Mg2SiO4 in I-42d, #122 was studied in r2SCAN+D3(BJ)-ATM, where its E_f equals -3.1 eV per atom. In experiments on Mg2SiO4 (Pnma), the formation enthalpy is -2174 kJ/mol (298 K).
Within MACE-MPA-0 (machine-learned potential), Pb2HgSeS2 in C2/c is found to have an E_f of -0.4 eV per atom.